crystal & space group & system & method & remark & result \\
\hline
clean Cu(100) & - & C atom (bonded to 2 H, O and C) of intact adsorbed EtOH, θ = 0.99 nm⁻² & r²SCAN+rVV10 & - & shortest bond length C-H 1.09 Å; longest bond length C-H 1.10 Å; bond length C-O 1.45 Å; bond length C-C 1.50 Å; height above the adsorbate-free surface's top heavy atom 3.1 Å \\
MoPt & Pmma, No. 51 & - & TASK & not checked against measurements & product ρλ of resistivity and mean free path (constant mean free path, along a) 8.59 ×10⁻¹⁶ Ω m²; product ρλ of resistivity and mean free path (constant mean free path, along b) 7.34 ×10⁻¹⁶ Ω m²; product ρλ of resistivity and mean free path (constant mean free path, along c) 18.4 ×10⁻¹⁶ Ω m²; product ρλ of resistivity and mean free path (constant mean free path, averaged over directions) 9.78 ×10⁻¹⁶ Ω m² \\
β1-NiZn & - & - & RPBE + Boltzmann transport & the same calculation in r2SCAN missed its lab check & electron mean free path at 295 K, as ρλ over the phonon-limited resistivity (along a) 24.2 nm; electron mean free path at 295 K, as ρλ over the phonon-limited resistivity (along c) 24.2 nm; current-weighted electron mean free path at 295 K (along a) 25.7 nm; current-weighted electron mean free path at 295 K (along c) 25.6 nm \\
amorphous mixed oxide of indium, gallium and zinc in the atomic proportions 10:1:1 & - & O atom (neighbours Ga at 1.92 Å (which has 5 O), In at 2.12 Å (5 O), In at 2.22 Å (5 O), In at 2.43 Å (6 O)), pristine, quenched model 2, 1 eV broadening, energies calibrated against the measured ZnO peak & r²SCAN with half a core hole & such values missed their lab check; a learned potential made the glass & onset of the O K-edge absorption (where the cross-section reaches 0.25 Mb) 531.85 eV; centroid of the O K-edge absorption (over 528 to 548 eV) 538.36 eV; peak energy of the O K-edge absorption (1st of 2 peaks) 535.4 eV; peak energy of the O K-edge absorption (2nd of 2 peaks) 538.2 eV \\
skutterudite RhP$_{3}$ & - & geometry optimized at the r²SCAN level & HSE06 + Boltzmann transport with a constant mean free path & the same calculation in r2SCAN missed its lab check; its Fermi surface is small, so slight doping could change this greatly; the mean Hall coefficient's sign depends on the scattering that is assumed & ordinary weak-field Hall coefficient at 295 K (negative if electron-like) 329 ×10⁻¹⁰ m³/C \\
clean W(110) & - & reaction Ru(EtCp)2 → C14H17Ru* + H* (by C-H scission; Ru(EtCp)2 = bis(ethylcyclopentadienyl)ruthenium) at a full inhibitor layer of (dimethylamino)trimethylsilane (bound by SiMe3(NMe2) → SiC5H14N* + ½ H2; 2.0 per nm²), less one molecule per cell,, 1.48 nm² periodic slab model & r²SCAN+rVV10 & other bonds change too & reacting C-H distance at the transition state 1.41 Å; reacting H-W distance at the transition state 1.82 Å; reacting C-W distance at the transition state 2.10 Å \\
cubic diamond (C) & - & point defect H$_{\mathrm{C}}$, charge state +1, off-center H, free-carrier scattering neglected & r²SCAN + T-matrix and Boltzmann transport & this method missed its lab check on dopants that give free carriers & threshold defect concentration (lowering the lattice thermal conductivity at 300 K by 10%) 1.9e+18 cm⁻³; threshold defect concentration (lowering the lattice thermal conductivity at 300 K by 50%) 2.5e+19 cm⁻³ \\
amorphous mixed oxide of indium, gallium and zinc in the atomic proportions 3:1:2 & - & Ga atom (bonded to 4 O; 2.92 Å from the defect) at interstitial H (charge -1; as a hydroxyl; nearest metals In at 2.7 Å, In at 2.8 Å, In at 2.8 Å, Ga at 2.9 Å and Zn at 3.3 Å) & r²SCAN & such values missed their lab check; a learned potential made the glass; it may ionize in a larger cell; metals trap two of the electrons, and in HSE06 such forms are almost never as stable as charge +1 & quadrupole coupling C_Q of ⁷¹Ga 9.5 MHz; field-gradient asymmetry η 0.38 \\
dried amorphous SiO2, with strained, exposed Si and 1.4 free OH per nm² & - & O atom (bonded to C and Hf, and to Si of the surface; O-C 1.43 Å, O-Hf 2.09 Å, O-surface Si 1.85 Å) of intact adsorbed Hf(OMe)4, coverage 0.69 per nm² & r²SCAN ΔSCF on r²SCAN+rVV10 geometries & its lab check passed, but had no case like this; one small patch, and a learned potential made the glass; the surface is metastable, as it has a lower form; at best metastable, as a reacted form is lower & core-level O 1s binding energy (from the vacuum level of the adsorbate-free surface, calibrated to one measured line) 538.86 eV; core-level O 1s binding-energy shift (relative to the substrate's own line) 0.70 eV; initial-state part of the O 1s shift (relative to the substrate's own line) 1.05 eV; final-state (screening) part of the O 1s shift (relative to the substrate's own line) -0.35 eV \\
Al$_{4}$Ca & I4/mmm, No. 139 & point defect Ca$_{\mathrm{i}}$ & r²SCAN & this method missed its lab check on diffusion in compounds; a lower path may exist & migration barrier (in the basal plane) 1.35 eV; activation energy of diffusion, formation plus migration (in the basal plane, stoichiometric crystal at 300 °C) 5.24 eV; migration barrier (along c) 1.40 eV; activation energy of diffusion, formation plus migration (along c, stoichiometric crystal at 300 °C) 5.28 eV \\
SiI on the Si/Ti-terminated C54 TiSi$_{2}$(131) surface (a < b < c setting) & - & - & r²SCAN+rVV10//rev-vdW-DF2 & the same calculation in rev-vdW-DF2 missed its lab check; the surface itself rearranges; some starts fell apart, so it may be short-lived & formation energy (against SiH4(g), HI(g) and H2(g)) -1.81 eV \\
H loss from gas-phase Ge(O)H$_{2}$⁺ to give rearranged Ge(O)H⁺ & - & - & ωB97M-V//ωB97X-D3(BJ) & not checked against measurements; unsure, as CCSD(T) disagrees; the ion is at best metastable & dissociation energy at 0 K -1.45 eV \\
low-density amorphous InGaZnO$_{4}$ (4.75 g/cm³) & - & Ga atom (bonded to 4 O at 1.81 to 1.90 Å), defect-free, melt-quenched sample 4 & LAK on r²SCAN geometries & such values missed their lab check; a learned potential made the glass & quadrupole coupling C_Q of ⁷¹Ga 16.0 MHz \\
m-HfO$_{2}$ & - & N$_{\mathrm{i}}$–H$_{\mathrm{i}}$ complex, charge -1, spin 1/2, about C1 symmetry, nucleus: Hf with 7 O at 2.05 to 2.36 Å and 1 N at 2.32 Å, 2.32 Å from the atom with the most spin & HSE & this charge is never the stable one & net spin on the atom (in its Voronoi cell) 0.028 electrons; net s spin on the atom (in its PAW sphere) 0.001 electrons; net p spin on the atom (in its PAW sphere) 0.003 electrons; net d spin on the atom (in its PAW sphere) 0.023 electrons \\
polar Pca2₁ Hf$_{0.5}$Zr$_{0.5}$O$_{2}$ with cation-site fractions of 12.5% La and 12.5% Ta & - & zero stress, single Hf$_{12}$Zr$_{12}$La$_{4}$Ta$_{4}$O$_{64}$ SQS, homogeneous polarization switching via Pbcm, O ions crossing the cation planes & HSE06 on r²SCAN+rVV10 geometries & not checked against measurements; the polar phase is strongly distorted & switching barrier 162.7 meV per formula unit \\
wurtzite AlN & P6$_{3}$mc, No. 186 & Va$_{\mathrm{N}}$–B$_{\mathrm{Al}}$ complex, global-minimum configuration found for each charge state & HSE & not checked against measurements & transition level above valence band (+1/0) 4.63 eV; pressure coefficient of the transition level's height above the valence band (+1/0) -1 meV/GPa; pressure coefficient of the transition level's depth below the conduction band (+1/0) 45 meV/GPa \\